PBEsol gives Zn5S4Se (space group Cm) an a of 12.70 Å, a b lattice parameter of 3.829 Å and a cell length c of 9.383 Å.
PBE+D3 gives a (11-20)-oriented surface of Hg2AsI (space group R3m, no. 160) (4.5 Å slab) a theoretical Eg of 2.11 eV.
PBEsol predicts that Ga substituting for Si (site 1 of 5) in SiGe (space group R3m) (20% Ga) has an a of 3.930 Å, a cell length c of 48.47 Å, an average distance from the dopant site to its 4 nearest neighbors of 2.427 Å and a relative change in volume per atom of 1.598 %.
r2SCAN+D3(BJ)-ATM predicts that a (11-20)-oriented surface of ordered Sc0.75Al0.25N (space group R-3m, no. 166) (6.2 Å slab) has a CBM depth below vacuum of 2.30 eV.
rev-vdW-DF2 gives a substitutional sulfur impurity at the selenium site in ordered W0.5Mo0.5Se0.5Te1.5 (space group P3m1, no. 156) (1/4 substitution) a substitutional energy of -0.38 eV.
PBE gives a (001)-oriented surface of Ni (8.7 Å slab) a density of states at the Fermi energy of 1.691 states/eV per atom, a spin polarisation in the vicinity of the Fermi level of -81.31 % and a highest spin moment of any atom of 0.718 Bohr magnetons.
r2SCAN gives a (0001)-oriented surface of Ni2In3 (space group P-3m1, no. 164) (5.4 Å slab) a work function of 4.41 eV.
PBE+D3(BJ) gives neutral selenium on the antimony site in rhombohedral Sb2Se3 (Se-rich limit, 35-atom supercell) (remark: doubtful) an E_form of 1.01 eV.
PBE+D3 gives CdHgZnTe3 (space group P1, no. 1) (remark: doubtful: it includes the strain energy of another functional's geometry) a mixing enthalpy with respect to Cc Cd2ZnTe3 and Cc Hg2ZnTe3 of 1.781 meV/atom.
PBE+D3(BJ) predicts that a neutral Cl vacancy (site 1 of 2) in AlCl3 (space group C2/m) (under -1.5% of biaxial strain in the (001) plane, 32-atom cell, Al-rich) has an E_form of 1.82 eV.
PBEsol gives AlIn2GaTe4 (space group I222) a formation energy per atom of -0.15 eV atom⁻¹.
revPBE gives a neutral nitrogen-site vacancy (site 4 of 4) in alpha-Ge3N4 (Ge-rich limit, 28-atom supercell) (remark: doubtful: it includes the strain energy of another functional's geometry) an E_form of 2.40 eV.